DFT results

compound; system; functional; remark; result
non-crystalline InGaZnO₄ formed by cooling at 270 kelvin per picosecond; "Zn atom (bonded to 4 O; 3.02 Å from the defect) at interstitial H (charge -1; as a hydroxyl; nearest metals Ga at 2.3 Å, Ga at 2.6 Å, In at 2.9 Å, Ga at 2.9 Å and Zn at 3.0 Å)"; HSE06 on r2SCAN geometries; "such values missed their lab check; a learned potential made the glass; metals trap two of the electrons, and in HSE06 such forms are almost never as stable as charge +1; includes a lasting rearrangement of the glass"; QCC C_Q for Zn-67 -22.5 MHz
amorphous multicomponent oxide with In, Ga and Zn cations in a mole ratio of 1:1:4; "Zn atom (bonded to 4 O; 2.73 Å from the defect) at interstitial H (charge +1; as a hydroxyl; nearest metals Zn at 2.5 Å, Zn at 2.5 Å, Zn at 2.6 Å, Zn at 2.7 Å and Ga at 3.2 Å)"; DFT (r2SCAN); "such values missed their lab check; a learned potential made the glass"; "QCC C_Q for Zn-67 -20.8 MHz; quadrupole asymmetry parameter η 0.62"